DFT-r2SCAN predicts that MoCoP (Pnma) (remark: the magnetic order is undecided) has a maximum local moment m$_{max}$ of 0.38 μB, a magnetization of 0.04 T, a Fermi-level spin polarization magnitude of 38 % and an energy advantage of parallel spin alignment over the best alternative arrangement of 3 meV per magnetic atom. derived from HSE06, and from the Bethe-Salpeter equation (on r2SCAN's bands, from G0W0's gap), with any spin-orbit correction predicts that RbErSbF7 (Cmcm) (gap: G0W0) has a first bright exciton energy with spin-orbit correction of 6.10 eV.